Calculated properties

Within hybrid DFT (HSE06), Ta₃Cs₂Br₉ (C2/m) is found to have a calculated E_g of 1.9 eV. Within hybrid DFT (HSE06), SiPO₅H (P2₁/c) is found to have a calculated E_g of 8.0 eV.